Computed values

Formula, Symmetry, System, Functional, Remark, Static k value, lab value
CaCu₂Se₂, "P3̄m1, No. 164", -, DFT (PBEsol), doubtful, 15, -
Br₂ClIn₂K, "I4/mmm, No. 139", -, DFT (PBEsol), -, 23, -
Ba₂H₇Mn, "Cm, No. 8", -, r2SCAN meta-GGA, -, 12, -
Cl₅NbRb₂Se, "I4mm, No. 107", -, r²SCAN+D3(BJ)-ATM, -, 8, -
CsF₃O₃Rb₂W, "R3, No. 146", -, DFT (PBEsol), -, 8, -
RbHgScF6, P312, -, DFT (PBEsol), -, 8, -
CMg₂, "Fm3̄m, No. 225", (110) in-plane biaxial strain of +1.5%, r2SCAN meta-GGA, -, 16, -
Mg2CdTeSe2, P21, -, r²SCAN+D3(BJ)-ATM, -, 8, -
Br₅In₃Na₂, "C2/m, No. 12", -, r2SCAN meta-GGA, -, 23, -
CdNa₂SSe₃Sn, "P1, No. 1", -, r2SCAN meta-GGA, -, 8, -
FLaO₃Te, "P1̄, No. 2", "uniaxially strained by +1% along [100], zero transverse strain", DFT (PBEsol), -, 9, -
BeO, "P4₂/mnm, No. 136", "+4.5% (110) biaxial strain, out-of-plane dimension fixed", r²SCAN+D3(BJ), -, 8, unstrained BeO (P63mc): static permittivity = 6.6 (at 10 GHz)